compound & space group & system & theory & result \\
\hline
BaCuSi & P63/mmc & - & r2SCAN+rVV10 & main component V$_{zz}$ of the copper EFG tensor 4.35 10²¹ V/m²; asymmetry parameter of the electric field gradient at the copper site 0.00; ν$_{NQR}$(⁶³Cu) 11.56 MHz; C$_Q$(⁶³Cu) 23.12 MHz \\
BaCuP & P-6m2 & - & r2SCAN+rVV10 & main component V$_{zz}$ of the copper EFG tensor 13.60 10²¹ V/m²; asymmetry parameter of the electric field gradient at the copper site 0.00; ν$_{NQR}$(⁶³Cu) 36.18 MHz; C$_Q$(⁶³Cu) 72.36 MHz \\
Li3CuSi & P-6m2 & - & r2SCAN+rVV10 & main component V$_{zz}$ of the copper EFG tensor 5.53 10²¹ V/m²; asymmetry parameter of the electric field gradient at the copper site 0.00; ν$_{NQR}$(⁶³Cu) 14.70 MHz; C$_Q$(⁶³Cu) 29.41 MHz \\
Y3CuO6 & P-1 & - & r2SCAN+rVV10 & main component V$_{zz}$ of the copper EFG tensor -12.54 10²¹ V/m²; asymmetry parameter of the electric field gradient at the copper site 0.16; ν$_{NQR}$(⁶³Cu) 33.48 MHz; C$_Q$(⁶³Cu) 66.68 MHz \\
Ti-Ni-Cu compound TiNiCu & I4mm, No. 107 & element: Cu & r2SCAN+rVV10 & main component V$_{zz}$ of the copper EFG tensor -1.70 10²¹ V/m²; asymmetry parameter of the electric field gradient at the copper site 0.00; C$_Q$(⁶³Cu) 9.06 MHz; ν$_{NQR}$(⁶³Cu) 4.53 MHz \\